{"compound": "chalcopyrite-ordered GaSb₀.₅As₀.₅", "method": "r²SCAN", "electronic dielectric permittivity εel (r2SCAN meta-GGA)": 13.79}
{"compound": "PtSnS", "space_group": "Pca21", "method": "r2SCAN, Reuss's bound at 300 K", "BR (300 K, r2SCAN) [GPa]": 121.3}
{"compound": "Ag₁₆InB₁₅Se₃₂", "space_group": "#82", "method": "r2SCANh", "calculated Eg [eV]": 2.5}
{"compound": "HfNi3Ge2", "space_group": "C2/m", "method": "r²SCAN", "heat of formation [eV atom⁻¹]": -0.5}
{"compound": "Sc5S7", "space_group": "C2/m", "system": "interstitial Ca", "method": "r²SCAN", "voltage for inserting one calcium atom [V]": -0.48, "ΔV on adding one Ca atom [Å3]": 25.3, "ΔM_tot of the cell on adding one Ca atom [Bohr magnetons]": 1.67}
{"compound": "Sb3AsTe6", "space_group": "Cm", "method": "r2SCAN+rVV10", "net magnetization [μB per atom]": 0.0}
{"compound": "PbNi(BO₃)₂", "space_group": "#148", "method": "HSE06 (on a learned potential's structures, which DFT didn't relax again where its forces were small, with any size correction from that potential's own relaxations, and in HSE06's lattice)", "remark": "here with no correction for the supercell's size", "O vacancy migration barrier along the lowest-energy path (HSE06) [eV]": 1.19}
{"compound": "Au₂TlSb₂", "space_group": "#12", "method": "r2SCAN+rVV10", "heat of formation [eV atom⁻¹]": -0.1}